crystal & symmetry & functional & calculated band gap [eV] \\
\hline
Hg$_2$SeTe & #26 & PBE+D4 & 0.00 \\